Crystal, Symmetry, Functional, Result
orthorhombic IrSiU, No. 62, PBE, formation energy -0.70 eV/atom
hexagonal In4Pt4Y, No. 194, r²SCAN, density 12.17 g/cm3; decomposition energy (negative if stable) -6 meV atom⁻¹; cohesive energy of the solid 4.87 eV/atom; electronic density of states at the Fermi level N(E_F) 0.37 per eV per atom
rhombohedral AgFeSe2, No. 160, r2SCAN+rVV10, theoretical lowest direct bandgap 0.38 eV
Na3AuV2O4, P-3m1, PBE, site magnetic moment (max.) 1.37 μ_B; magnetic polarization J 0.00 T; absolute value of the spin polarization at E_F 0.0 %; energy of the lowest non-ferromagnetic order relative to the ferromagnetic state -61 meV per magnetic atom
Lu2MnO4, Fd-3m, r2SCAN+U, total magnetic moment per atom 0.00 Bohr magnetons per atom
orthorhombic Bi2O6Pb3, No. 35, "the learned potential PET-MAD, at its own relaxed structure and not DFT's", MLIP-relaxed volume 21.86 A^3/atom; MLIP formation energy of the MLIP-relaxed structure -1.146 eV/atom; energy above hull after MLIP-only relaxation 124 meV atom⁻¹
Sc2ZnGa, Fm-3m, the RPA on formation and cohesion (on PBEsol's orbitals), random-phase-approximation (RPA) formation energy -0.54 eV/atom; RPA cohesive energy 3.29 eV/atom
orthorhombic As2Ba2Ca, No. 72, PBE, total magnetic moment per atom 0.00 Bohr magnetons per atom
cubic CGaSc3, No. 221, r²SCAN, density 4.04 g/cm3; decomposition energy (negative if stable) -155 meV atom⁻¹; cohesive energy of the solid 5.29 eV/atom; electronic density of states at the Fermi level N(E_F) 0.07 per eV per atom
tetragonal B2OsW2, No. 127, r²SCAN, elastic shear modulus 125.5 GPa; Young's modulus 338 GPa
orthorhombic F7PdRu, No. 66, r2SCAN+rVV10, formation energy -1.70 eV/atom
BaIn2P2, P21/m, HSE06, theoretical bandgap energy 0.95 eV
Li2RhAs, P4/nmm, r²SCAN, formation energy -0.55 eV/atom
HfZrO2S2, R3m, HSE06, theoretical bandgap energy 3.28 eV
hexagonal MoNiP, No. 189, PBE, elastic shear modulus 95 GPa; Young's modulus 253 GPa
hexagonal INi2Th2, No. 194, "PBEsol, quasi-harmonic to first order", average linear thermal expansion coefficient at room temperature (PBEsol) 9.9 ×10⁻⁶ K⁻¹; linear thermal expansivity α averaged from 300 K to 1000 K using the PBEsol functional 9.6 ×10⁻⁶ K⁻¹; thermodynamic Gruneisen parameter γ_th from PBEsol at room temperature 1.12; (1/a)(da/dT) at room temperature from PBEsol 8.5 ×10⁻⁶ K⁻¹; b-axis coefficient of thermal expansion α_b at room temperature calculated with PBEsol 8.5 ×10⁻⁶ K⁻¹; PBEsol linear thermal expansion coefficient along the c axis at room temperature 12.7 ×10⁻⁶ K⁻¹